Task: estimate the LAK on r²SCAN geometries result for an O atom (bonded to 3 In and 1 Ga; 3.46 Å from the defect) at an O vacancy holding two H (charge +2; as one H on metal and a hydroxyl; the missing O was bonded to 3 In and 1 Ga; nearest metals Ga at 2.0 Å, In at 2.1 Å, In at 2.2 Å, In at 2.4 Å and In at 3.6 Å) in non-crystalline In-Ga oxide of metal composition In:Ga = 3:1 (remark: such values missed their lab check; a learned potential made the glass).
Answer: nuclear quadrupole coupling constant C_Q of ¹⁷O 2.57 MHz

Task: estimate the r²SCAN+rVV10 with HSE06 band edges + a hydrogenic model with r²SCAN's band mass result for scandium substituting for germanium in ordered GeSe0.25S0.75 (P-1) (alloy with ordered site occupancy, 2i crystallographic site with 3 adjacent sulfur atoms, 2.44 Å away on average) (remark: less sure for a partly filled d or f shell; this method missed its lab check).
Answer: (0/+) CTL above the VBM 1.59 eV and (0/+) CTL below the CBM 0.03 eV